Calculated properties

* MoP (P3m1, trigonal), La atom occupying a Mo lattice site (La_Mo), site fraction 1/18: HSE06 hybrid DFT (remark: doubtful) substitution energy E_sub 2.91 eV
* AlC2Zr3 MAX phase (P63/mmc, hexagonal), Zn atom occupying an Al lattice site (Zn_Al), site fraction 1/6: r2SCAN meta-GGA substitution energy E_sub 0.75 eV
* ZnIn6SiN8 (P-42m), Al substituting for Si, 1 in 4: r2SCAN+rVV10 (remark: doubtful: it includes the strain energy of another functional's geometry) substitution energy E_sub 0.82 eV
* Ag2CdSiS4 (Pmn21), Ga substituting for Si, 1 in 4: r2SCAN meta-GGA substitution energy E_sub 0.85 eV
* Hf5IrGa2 (Fmmm), Zr substituting for Hf (6-fold site), 1 in 20: DFT (PBEsol) substitution energy E_sub -0.09 eV
* VWCr2 (P4/mmm), Bi substituting for W, 1 in 8: OFR2 (remark: doubtful: it includes the strain energy of another functional's geometry) substitution energy E_sub 2.78 eV
* Cu2HgSiSTe3 (Cm), Ga substituting for Hg, 1 in 4: PET-OMAD-S (machine-learned potential) substitution energy E_sub 0.06 eV
* Ba2OTe (P4/nmm, tetragonal), Br atom occupying an O lattice site (Br_O), site fraction 1/8: SevenNet-0 (machine-learned potential) substitution energy E_sub 1.76 eV
* CuF6Sb (Fm-3m, cubic), Ge atom occupying a Sb lattice site (Ge_Sb), site fraction 1/4: PET-OMat-S (machine-learned potential) substitution energy E_sub 0.03 eV
* B4Nb3 (C2/m, monoclinic), Se atom occupying a B lattice site (Se_B) (9-fold site), site fraction 1/20: PET-MAD-S 1.6 (machine-learned potential) substitution energy E_sub 4.00 eV
* Cu4InPd (F-43m, cubic), Zn atom occupying a Cu lattice site (Zn_Cu), site fraction 1/16: HSE06 hybrid DFT substitution energy E_sub -0.26 eV
* Pt2Se5Te3Ti2 (P3m1, trigonal), Bi atom occupying a Te lattice site (Bi_Te) (site 2 of 3), site fraction 1/9: MACE-MPA-0 (machine-learned potential) (remark: doubtful: it includes the strain energy of another functional's geometry) substitution energy E_sub 0.29 eV
* PRhTi (P31m, trigonal), Se atom occupying a P lattice site (Se_P) (next to 6 Rh and 3 Ti), site fraction 1/9: r2SCAN+D3(BJ)-ATM substitution energy E_sub 1.44 eV
* Mg5PtY (Cmcm, orthorhombic), Zn atom occupying a Pt lattice site (Zn_Pt), site fraction 1/6: MACE-MPA-0 (machine-learned potential) substitution energy E_sub 2.09 eV
* Pt5S3Se5Te2 (P3m1), O substituting for S (site 3 of 3), 1 in 9: r2SCAN+D3(BJ) substitution energy E_sub 0.83 eV
* CaAg2Ga2 (I4/mmm), Sn substituting for Ga, 1 in 18: DFT (PBEsol) substitution energy E_sub 0.02 eV
* Ba6Ni5O15 (R32, rhombohedral), Ag atom occupying a Ni lattice site (Ag_Ni) (site 2 of 3), site fraction 1/5: SOGGA11 (remark: doubtful: it includes the strain energy of another functional's geometry) substitution energy E_sub 3.16 eV
* MnTe (I-4m2, tetragonal), Bi atom occupying a Te lattice site (Bi_Te), site fraction 1/16: r2SCAN meta-GGA (remark: doubtful) substitution energy E_sub 2.41 eV
* Li2O3Si (Cmc21, orthorhombic), Ge atom occupying a Si lattice site (Ge_Si), site fraction 1/6: r2SCAN meta-GGA substitution energy E_sub 3.73 eV
* Al3As6B2Ga (P3m1, trigonal), Te atom occupying an As lattice site (Te_As) (site 6 of 6), site fraction 1/18: r2SCAN meta-GGA (remark: doubtful) substitution energy E_sub 1.78 eV
* Sn4Ge3Si5 (Pm), Mg substituting for Sn (next to 2 Si and 2 Sn), 1 in 8: DFT (PBEsol) (remark: doubtful) substitution energy E_sub 0.47 eV
* Co2HfSi2 (I4/mmm), Mn substituting for Co, 1 in 10: mBEEF (remark: doubtful: it includes the strain energy of another functional's geometry) substitution energy E_sub 1.08 eV
* Ba2Pd3Sb4Y (C222, orthorhombic), Pt atom occupying a Pd lattice site (Pt_Pd) (4-fold site), site fraction 1/9: MS-PBEl (remark: doubtful: it includes the strain energy of another functional's geometry) substitution energy E_sub 0.08 eV
* B-type O3Sc2, Na replacing Sc (site 3 of 3), 1 in 12: DFT (PBEsol) substitution energy E_sub 8.96 eV
* CdZn3S2Te2 (P3m1), Se substituting for Te (site 1 of 2), 1 in 8: r2SCAN+D4 substitution energy E_sub -0.63 eV
* HfO8TiZr2 (C2/m, monoclinic), F atom occupying an O lattice site (F_O) (next to 1 Hf and 2 Zr), site fraction 1/24: DFT (PBEsol) (remark: doubtful: the cell isn't fully relaxed) substitution energy E_sub 0.62 eV
* Rh3Sn4 (R-3m, rhombohedral), Cu atom occupying a Rh lattice site (Cu_Rh) (next to 2 Rh and 6 Sn), site fraction 1/12: MACE-MPA-0 (machine-learned potential) substitution energy E_sub 0.84 eV
* Ge3Y5 (P63/mcm, hexagonal), Ca atom occupying an Y lattice site (Ca_Y) (8-fold site), site fraction 1/20: N12 (remark: doubtful: it includes the strain energy of another functional's geometry) substitution energy E_sub 0.66 eV
* PdPt2NiGe2 (P3m1), Cu substituting for Pt (next to 4 Ge, 3 Pd and 3 Pt), 1 in 12: r2SCAN meta-GGA substitution energy E_sub 1.17 eV
* GeLa2Ni4P3 (Cmm2, orthorhombic), Se atom occupying a P lattice site (Se_P) (site 3 of 3), site fraction 1/9: HSE06 hybrid DFT substitution energy E_sub 0.31 eV
* Pt2Se5TaTe (Cm, monoclinic), S atom occupying a Te lattice site (S_Te), site fraction 1/6: MACE-MPA-0 (machine-learned potential) (remark: doubtful: it includes the strain energy of another functional's geometry) substitution energy E_sub -0.37 eV
* Ti2AlC MAX phase (P63/mmc), Bi substituting for Ti, 1 in 16: MS1 (remark: doubtful: it includes the strain energy of another functional's geometry) substitution energy E_sub 5.24 eV